PtNi6 (space group R-3) was studied in LDA, where its net spin moment equals 0.57 μB per atom.